1. Nd2NiRu (P21/m): r2SCAN mean atomic volume 22.5 Å^3/atom
2. TmMg7 (Cmcm), (001) surface: RPBE (remark: on (001), next to Tm) dissociative adsorption barrier of gas-phase H2 (RPBE) 0.119 eV, dissociation barrier of adsorbed H2 (RPBE) 0.18 eV, H2 dissociation TS energy (RPBE) 0.12 eV